Simulation summary

amorphous HfO2 with 6.7 OH per nm², reaction C8H17S* + H2O → OctSH + OH* at a full inhibitor layer of 1-octanethiol (bound by OctSH + OH* → C8H17S* + H2O; 4.2 per nm²), 1.19 nm² cell
functional: r²SCAN+rVV10
remark: this method missed its lab check on layers' densities and losses; one patch of a glass that a learned potential made
activation energy from the adsorbed state: 0.86 eV
ΔETS (vs. separated reactants): -0.28 eV
reaction energy from the separated reactants to the adsorbed products: -1.48 eV
reaction energy including product desorption, relative to the separated reactants: 0.23 eV
desorption energy of the gaseous by-product: 1.71 eV

bare Co(0001), reaction [C4H9S]* + CoCp2 → C5H5* + [C4H9S]Co(C5H5) (CoCp2 = bis(cyclopentadienyl)cobalt) at a full inhibitor layer of butanethiol (bound by BuSH → C4H9S* + ½ H2; 6.1 per nm²), 1.47 nm² cell
functional: optB88-vdW//r²SCAN+rVV10
remark: not checked against measurements; a structure isn't fully relaxed; an inhibitor lifts off the surface, over an unknown barrier; from a constrained structure, not a true saddle; its electronic state is in doubt
activation energy from the adsorbed state: 4.76 eV

amorphous WO3 with 4.1 OH per nm² (a model of tungsten's native oxide), reaction C4H10O3P* + H* → C4H10 + HO3P* at a full inhibitor layer of butylphosphonic acid (bound by BuPO3H2 + OH* → PC4H10O3* + H2O; 1.4 per nm²), 1.46 nm² cell
functional: rev-vdW-DF2//r²SCAN+rVV10
remark: r2SCAN+rVV10 missed its lab check on layers' densities and losses; a lower path may exist; one patch of a glass that a learned potential made
activation barrier: 2.60 eV

TiN(111), with a full layer of NH in the places of the next N, reaction N-H* + RuCp2 → N-Ru(C5H5)* + CpH (RuCp2 = bis(cyclopentadienyl)ruthenium), 0.93 nm² cell
functional: rev-vdW-DF2//r²SCAN+rVV10
remark: r2SCAN+rVV10 missed its lab check on barriers
activation energy from the adsorbed state: 3.08 eV
ΔETS (vs. separated reactants): 2.54 eV

bare W(110) surface, reaction Mo(C6H6)2 → Mo(C6H6)* + C6H6* at a full inhibitor layer of butanethiol (bound by BuSH → C4H9S* + ½ H2; 6.1 per nm²), lateral cell area: 1.48 nm²
functional: r²SCAN+rVV10
remark: not checked against measurements; from a constrained structure, not a true saddle; the inhibitors move aside, over an unknown barrier
activation energy from the adsorbed state: 8.61 eV

Si0.5Ge0.5(100)-(2×1), with one Cl on each dimer atom, reaction Cl* + Si3H8 → H* + SiH(SiH3)2Cl, 1.22 nm² cell
functional: rev-vdW-DF2//r²SCAN+rVV10
remark: r2SCAN+rVV10 missed its lab check on barriers; one random arrangement of the alloy
activation energy from the adsorbed state: 1.34 eV
ΔETS (vs. separated reactants): 1.03 eV

Si(110), with one H on each top Si atom, reaction MoCl5 → MoCl5* (in which the surface's Si-Si bond parts), 1.25 nm² cell
functional: optB88-vdW//r²SCAN+rVV10
remark: r2SCAN+rVV10 missed its lab check on barriers
activation energy from the adsorbed state: 0.68 eV
ΔETS (vs. separated reactants): 0.04 eV

amorphous Al₂O₃ with 7.2 OH/nm², reaction C4H7O2* + H2 → nPrCOOH + H* at a full inhibitor layer of butanoic acid (bound by nPrCOOH + OH* → C4H7O2* + H2O; 4.5 per nm²), lateral cell area: 1.11 nm²
functional: ωB97M-V//r²SCAN+rVV10
remark: r2SCAN+rVV10 missed its lab check on layers' densities and losses; a higher saddle may lie on the way; one patch of a glass that a learned potential made; the reference surface relaxed to a lower form; the slab has a lower form
activation energy from the adsorbed state: 2.08 eV
ΔETS (vs. separated reactants): 1.97 eV

(2×2)-O/Ru(0001) with 1/4 ML of O at hcp sites, reaction MoCl5 → MoCl4* + Cl*, lateral cell area: 1.01 nm²
functional: rev-vdW-DF2//r²SCAN+rVV10
remark: r2SCAN+rVV10 missed its lab check on barriers
activation energy from the adsorbed state: 0.09 eV
ΔETS (vs. separated reactants): -3.49 eV

4H-SiC(0001), with one OH on each top Si atom, reaction Mo(PhEt)2 → Mo(PhEt)* + PhEt (Mo(PhEt)2 = bis(ethylbenzene)molybdenum), 0.98 nm² cell
functional: r²SCAN+rVV10
remark: this method missed its lab check on barriers; a lower path may exist; an electron probably moves on adsorption; crowded by its periodic images; on the hexagonally stacked one of this polytype's two terraces; the path was followed in a higher electronic state; the saddle covers only part of the step; the saddle may be that of another motion
activation energy from the adsorbed state: 2.33 eV

(101) surface of α-cristobalite SiO₂ with 4.9 Si–H bonds per nm², reaction Si-H* + Ru(PhEt)(Et-chd) → Si-Ru(PhEt)(Et-chd·H)* (Ru(PhEt)(Et-chd) = (1-ethyl-1,4-cyclohexadiene)(ethylbenzene)ruthenium), lateral cell area: 1.63 nm²
functional: r²SCAN+rVV10
remark: this method missed its lab check on barriers; a lower path may exist
activation energy from the adsorbed state: 1.58 eV
ΔETS (vs. separated reactants): 0.95 eV

wurtzite CoO(0001) with 5.7 bridging OH per nm² (a model of cobalt's native oxide), carrying the product of O-H* + RuCpEt(CO)2 → O-RuEt(CO)2* + CpH, reaction RuEt(CO)2* + H2 → RuH(CO)2* + C2H6, lateral cell area: 1.40 nm²
functional: rev-vdW-DF2//r²SCAN+rVV10
remark: not checked against measurements; a higher saddle may lie on the way; this method nearly closes the oxide's gap
activation energy from the adsorbed state: 0.93 eV
ΔETS (vs. separated reactants): 0.87 eV

amorphous Si3N4 with 4.3 NH2 and 4.3 NH per nm², carrying the product of CoCp(CO)2 → Co(C5H5)(CO)* + CO, reaction Co(C5H5)(CO)* + H2 → CoH(C5H5)(CO)* + H* (with that H on an atom that held the fragment), lateral cell area: 1.16 nm²
functional: rev-vdW-DF2//r²SCAN+rVV10
remark: not checked against measurements; a spin crossing wasn't calculated; from a constrained structure, not a true saddle; its edge-sharing tetrahedra may be unusually reactive; its electronic state is in doubt; one patch of a glass that a learned potential made; the precursor's own reaction is doubtful; the slab has a lower form
activation energy from the adsorbed state: 0.90 eV
ΔETS (vs. separated reactants): 0.80 eV

amorphous Si2N2O with 1.7 NH2, 3.4 OH and 3.4 NH per nm², reaction O-H* + Hf(MeCp)2Me(OMe) → O-Hf(MeCp)2(OMe)* + CH4 (Hf(MeCp)2Me(OMe) = methoxo(methyl)bis(methylcyclopentadienyl)hafnium), 1.18 nm² cell
functional: HSE06-D3(BJ)//r²SCAN+rVV10
remark: r2SCAN+rVV10 missed its lab check on barriers; its edge-sharing tetrahedra may be unusually reactive; one patch of a glass that a learned potential made; the slab has a lower form
activation energy from the adsorbed state: 0.99 eV
ΔETS (vs. separated reactants): -0.30 eV

bare Cu(100) surface, reaction Ru(EtCp)2 → C14H17Ru* + H* (by C-H scission; Ru(EtCp)2 = bis(ethylcyclopentadienyl)ruthenium) at a full inhibitor layer of aniline (bound by aniline → C6H6N* + ½ H2; 3.9 per nm²), lateral cell area: 1.01 nm²
functional: r²SCAN+rVV10
remark: not checked against measurements; crowded by its periodic images
activation energy from the adsorbed state: 2.89 eV

bare Mo(110) surface, reaction C12H28NSi* → CH2* + C11H26NSi* at a full inhibitor layer of (dimethylamino)dimethyl(octyl)silane (bound by SiMe2(nOct)(NMe2) → SiC12H28N* + ½ H2; 2.6 per nm²), lateral cell area: 1.54 nm²
functional: RPBE//r²SCAN+rVV10
remark: r2SCAN+rVV10 missed its lab check on layers' densities and losses; an unconfirmed saddle
activation barrier: 1.01 eV